Ag7Al3 in Pmmn (slab: large) was studied in r2SCAN (remark: −2.90 eV on another face), where its E_ads(O) − E_ads(OOH) (r²SCAN) equals -3.63 eV.